DFT results

Within HSE06, a C vacancy near the interface of SiO2 on 4H-SiC(1-100) (5.6 Å into the 4H-SiC from interface 1, at a site bonded to 4 Si) (remark: one site in one model; this method missed its lab check; includes rebonding) is found to have a relaxation energy after the vertical transition (charge -1 to -2) of 0.64 eV, a vertical level above valence band of 4H-SiC (charge -2 to -1) of 2.26 eV, a relaxation energy after the vertical transition (charge -2 to -1) of 0.48 eV and a mass-weighted displacement ΔQ between the charge states (-1/-2) of 2.6 amu^½ Å.
SiF$_{3}$N(CH$_{3}$)$_{2}$* → N(CH$_{3}$)$_{2}$* + SiF$_{3}$* on HfSi(210) (Si-term., b < c < a) was studied in r2SCAN+rVV10//rev-vdW-DF2 (remark: not checked against measurements), where its reaction energy (each species adsorbed separately) equals -0.07 eV.